Calculated properties

| crystal | case | theory | remark | infrared intensity per cell for polarization perpendicular to the surface [km/mol] |
|---|---|---|---|---|
| SiO2 (amorphous, surface OH: 4.1 nm⁻²) | band of the bend of OH bonded to Si (mixed with the Si-O stretch of OH bonded to Si; motion of the slab's own bonds; the higher in wavenumber of 2 such; one mode per cell) at the reacting site before the step O-H* + O-Hf(NEtMe)3* → (O)2Hf(NEtMe)2* + HNEtMe (earlier: Hf(NEtMe)4 binds at O-H and loses NEtMe as HNEtMe), 1.5 nm² per periodic cell | rev-vdW-DF2 | not checked against measurements; one small patch, and a learned potential made the glass | 1.2 |